Computed values

12.7° [110] asymmetric tilt grain boundary (-6 6 7)/(-7 7 5) in fcc Cu
functional: r²SCAN
remark: a lower structure may exist; may depend on the cell's size
largest interstitial void radius (void center to nearest nucleus): 2.05 Å

amorphous oxide with a metal composition of In:Ga:Zn = 2:2:1, Ga atom (bonded to 4 O; 2.32 Å from the defect) at interstitial H (charge +1; as a hydroxyl; nearest metals Ga at 2.3 Å, Ga at 2.4 Å, Ga at 2.6 Å, Zn at 2.7 Å and In at 2.7 Å)
functional: HSE06 on r2SCAN geometries
remark: such values missed their lab check; a learned potential made the glass
C_Q(⁷¹Ga): 19.8 MHz